compound  space group  theory  atomic volume [A^3/atom]
orthorhombic K$_{2}$ZnTe$_{2}$  No. 72  r²SCAN+rVV10  34.7
monoclinic Ca$_{4}$MnO$_{5}$  No. 12  HSE06  13.2